Simulation summary

With GGA-PBEsol, we obtain for defect chalcopyrite CdAl2Se4 (I-4) (remark: without LO-TO splitting) a highest optical phonon frequency at Γ of 371 1/cm.